Calculated properties

delafossite YCuO2 (R-3m), +2% biaxial strain in the (11-20) plane, other dimensions held
functional: DD-RSH-CAM+SOC
theoretical smallest direct gap: 5.191 eV

ordered PbMgS1.5Se0.5 (Pmm2, #25)
functional: DFT-HSE06
density: 4.468 g/cm³
mean distance to the nearest neighbour: 2.591 Å
lattice constant a: 4.253 Å
lattice constant b: 4.372 Å
lattice constant c: 12.76 Å
mean distance from the Pb site to its 4 nearest neighbours: 2.865 Å